{"compound": "trigonal CdMgTe2", "space_group": "P3m1", "system": "+1.6% biaxial strain in the (0001) plane, other dimensions held", "method": "PBEsol", "remark": "doubtful", "average high-frequency dielectric constant": 6.992, "directionally averaged long-wavelength refractive index": 2.644}
{"compound": "rhombohedral Cu3TeS3Cl", "space_group": "R3m", "system": "-2.4% biaxial strain in the (10-10) plane, other dimensions held", "method": "PBE", "remark": "doubtful", "average high-frequency dielectric constant": 10.26, "directionally averaged long-wavelength refractive index": 3.203}